DFT results

With r2SCAN+rVV10, we obtain for a Pca2_1 Hf0.5Zr0.5O2 (111) slab in vacuum (3 cation layers) (polarization along c, alternating Hf and Zr planes, 1 F⁻ adsorbed on the positive surface and as many O replaced by F on the negative surface per 45 Å² cell) (remark: the same calculation in HSE06 missed its lab check; the k-mesh can miss a band edge) a depth of the bulk valence band maximum below the vacuum level of the positive polar face of 7.68 eV and a bulk-referenced IP on the negative side of the polarization of 7.30 eV.
With HSE06 on r2SCAN+rVV10 geometries, we obtain for an unsupported 8-cation-layer HfO2 (110) slab cleaved from the monoclinic P21/c phase (biaxial strain ε = +3%, bare surfaces) (remark: not checked against measurements; the k-mesh can miss a band edge) an average ionization potential of the two surfaces of 6.87 eV, a mean of the top- and bottom-surface EAs of 1.68 eV and a computed electronic band gap (counting any surface states) of 5.19 eV.
With one-shot HSE06 on r2SCAN+rVV10 orbitals and geometries, we obtain for a free-standing (110) film of 16 cation layers cut from polar orthorhombic (Pca21) ZrO2 (polar axis c, bare) (remark: this method missed its lab check; the k-mesh can miss a band edge) an ionisation energy from the bulk band edge (mean of both faces) of 6.85 eV.